Simulation summary

[DFT (PBEsol)] Ni₃Pt₄Cr in #139: ΔH_f = -0.2 eV per atom
[MACE-MPA-0 (machine-learned potential)] Ta6FeAl2 in P-62m: ΔH_f = -0.1 eV per atom
[SevenNet-l3i5+D3(BJ) (machine-learned potential)] Sn₄HfSe₁₀ in #164: ΔH_f = -0.6 eV per atom
[r2SCAN-L] PbMn₁₆Ge in #12 (remark: doubtful: it includes the strain energy of another functional's geometry): ΔH_f = 0.3 eV per atom
[DFT (PBEsol)] CuFe₂Zr₂ in #15: ΔH_f = -0.1 eV per atom
[HSE06 hybrid DFT] AlIn₂Sb₂As in #8 (remark: doubtful: it includes the strain energy of another functional's geometry): ΔH_f = -0.3 eV per atom
[DFT (PBEsol)] Bi₃Ba₆O₂ in #139: ΔH_f = -1.6 eV per atom
[r2SCAN+rVV10] TaCoNi₂O₆ in #146 (remark: doubtful: it includes the strain energy of another functional's geometry): ΔH_f = -1.9 eV per atom